First-principles data

Within rev-vdW-DF2, CH3NCH2 adsorbed on Sc/Si-terminated ScSi(010) (axes c < a < b) (remark: the program warned about an electronic state) is found to have a nearest surface Sc distance from adsorbate C of 2.25 angstrom, a nearest surface Sc distance from adsorbate N of 2.00 angstrom, a maximum C-H bond length within the adsorbate of 1.14 angstrom and a maximum C-N bond length within the adsorbate of 1.44 angstrom.

Within rev-vdW-DF2, MeCp adsorbed on Al/Sc-terminated Al3Sc(111) is found to have a nearest surface Sc distance from adsorbate C of 2.53 angstrom and a maximum C–C bond distance in the adsorbate of 1.50 angstrom.